Calculated properties

PbTl2SiS4 (Cm, #8) by r²SCAN+rVV10 → atomic volume 25 Å³ per atom
Sc6N2H7 (P-31m) by r²SCAN → atomic volume 10 Å³ per atom